Simulation summary

Q: What does HSE06 give for tetragonal SrTl₂F₄ (I4/mmm)?
A: The average effective mass of holes parallel to the layers from HSE06 is 2.96 m_e.

Q: What does HSE06 give for hexagonal RhSCl (P6₃mc)?
A: The average effective mass of holes parallel to the layers from HSE06 is 2.33 m_e.

Q: What does HSE06 give for orthorhombic SiOS (C222₁)?
A: The average effective mass of holes parallel to the layers from HSE06 is 2.14 m_e.